DFT results

Formula & Symmetry & Theory & Shear modulus [GPa] & Young's modulus [GPa] & lab value \\
\hline
Mn$_{2}$Cr$_{5}$SbO$_{12}$ & P$\bar{1}$ & r2SCAN+U & 89 & 231 & - \\
Co12Ni17 & I-43m & DFT (r2SCAN) & 64 & 174 & - \\
lead(II) iodide (PbI$_{2}$) & Fd$\bar{3}$m & r2SCAN+rVV10 & 6 & 15 & PbI2 (CdI2 type, P-3m1): shear modulus 6.59 GPa (298 K, Hill average from single-crystal constants, Brillouin scattering) \\
CdZnSeS & I2$_{1}$2$_{1}$2$_{1}$ & r2SCAN+rVV10 & 22 & 60 & - \\
RhBi$_{2}$ & P2$_{1}$/c & r2SCAN+rVV10 & 46 & 119 & - \\
Mg7Zn2As2Te6 & P-4m2 & r2SCAN+rVV10 & 15 & 39 & - \\
Ba$_{4}$Mo$_{3}$O$_{12}$(SeO$_{3}$) & P1 & DFT (r2SCAN) & 21 & 57 & - \\
TiWC2 & R-3m & DFT (r2SCAN) & 224 & 548 & - \\
Tl$_{2}$Mn$_{2}$O$_{7}$ & Fd$\bar{3}$m & DFT (r2SCAN) & 89 & 232 & - \\
Mo2GeC & P63/mmc & DFT (r2SCAN) & 83 & 223 & - \\
(H$_{3}$O)Cd(HCl)I$_{2}$Cl & C2/m & r2SCAN+rVV10 & 5 & 13 & - \\
Pb2Bi2Cu2O4TeSe & P4/nmm & r2SCAN+rVV10 & 27 & 70 & - \\